Simulation summary

r2SCAN+U predicts that SrV₄O₈ (space group #12) has an elastic tensor component C11 of 211 GPa, an elastic tensor component C12 of 72.7 GPa, an elastic tensor component C13 of 32.2 GPa, an elastic tensor component C22 of 184 GPa, an elastic tensor component C23 of 31.1 GPa and an elastic tensor component C33 of 119 GPa.
DFT-r2SCAN gives Ca8Rh2Ag (space group Cm) an elastic tensor component C46 of 1.8 GPa.
DFT-r2SCAN gives VSb(SeO₃)₄ (space group #14) an elastic tensor component C44 of 47.7 GPa, an elastic tensor component C55 of 45.9 GPa, an elastic tensor component C66 of 43.6 GPa, an elastic tensor component C15 of 0.5 GPa, an elastic tensor component C25 of -2.1 GPa and an elastic tensor component C35 of 1.6 GPa.
r2SCAN+rVV10 gives C₉H₁₄O₅ (space group #4) an elastic tensor component C44 of 5.7 GPa, an elastic tensor component C55 of 6.0 GPa, an elastic tensor component C66 of 3.3 GPa, an elastic tensor component C15 of -0.9 GPa, an elastic tensor component C25 of -0.2 GPa and an elastic tensor component C35 of -1.6 GPa.
DFT-r2SCAN gives LaFe₃Al₉ (space group #12) an elastic tensor component C46 of -6.5 GPa.
DFT-r2SCAN predicts that Ca₃GeSi₂O₉ (space group #2) has an elastic tensor component C44 of 63.7 GPa, an elastic tensor component C55 of 26.7 GPa, an elastic tensor component C66 of 41.3 GPa, an elastic tensor component C14 of 3.5 GPa, an elastic tensor component C15 of 6.9 GPa and an elastic tensor component C16 of 1.9 GPa.
r2SCAN+rVV10 gives SnTe3 (space group P4/mmm) an elastic tensor component C11 of 72.1 GPa, an elastic tensor component C12 of 60.9 GPa, an elastic tensor component C13 of 19.0 GPa, an elastic tensor component C33 of 110 GPa, an elastic tensor component C44 of 2.6 GPa and an elastic tensor component C66 of 49.9 GPa.
r2SCAN+rVV10 predicts that Ba₂CaP₂ (space group #14) has an elastic tensor component C44 of 13.6 GPa, an elastic tensor component C55 of 14.7 GPa, an elastic tensor component C66 of 19.5 GPa, an elastic tensor component C15 of -4.7 GPa, an elastic tensor component C25 of 0.5 GPa and an elastic tensor component C35 of 0.6 GPa.
r2SCAN+rVV10 gives La₆Mg₂ON (space group #225) an elastic tensor component C11 of 109 GPa, an elastic tensor component C12 of 34.7 GPa and an elastic tensor component C44 of 35.7 GPa.
DFT-r2SCAN predicts that WB₄ (space group #194) has an elastic tensor component C11 of 581 GPa, an elastic tensor component C12 of 118 GPa, an elastic tensor component C13 of 101 GPa, an elastic tensor component C33 of 1019 GPa and an elastic tensor component C44 of 175 GPa.
r2SCAN+rVV10 gives C22H24N2NiO8 (space group P-1) an elastic tensor component C11 of 51.6 GPa, an elastic tensor component C12 of 20.6 GPa, an elastic tensor component C13 of 41.1 GPa, an elastic tensor component C22 of 27.6 GPa, an elastic tensor component C23 of 19.9 GPa and an elastic tensor component C33 of 79.8 GPa.
DFT-r2SCAN gives SrRhSn (space group C2/m) an elastic tensor component C11 of 69.0 GPa, an elastic tensor component C12 of 41.6 GPa, an elastic tensor component C13 of 24.8 GPa, an elastic tensor component C22 of 100 GPa, an elastic tensor component C23 of 23.1 GPa and an elastic tensor component C33 of 75.7 GPa.